In_Hf defect near the interface between amorphous HfO2 and the amorphous InGaZn4O7 beneath it, distance to interface 2 = 2.0 Å, in a-HfO2, O coordination number 8 | HISS (remark: one site in one model; shallow levels aren't counted; includes a wider rearrangement of the stack) | equilibrium trap charge state with E_F at E_v of a-InGaZn4O7 1 e | stable charge state at the CBM of amorphous InGaZn4O7 -1 e